DFT results

Formula & Symmetry & Functional & Volume [Å³/atom] \\
\hline
BaSrCaFeS6 & F-43m & DFT (PBEsol) & 22.4 \\